First-principles data

formula	space group	functional	theoretical smallest direct gap [eV]
ordered Cd0.75Hg0.25S	No. 215	HSE06@PBE	1.597
ZrGeSi2O8	P2/m	HSE06@PBE	3.443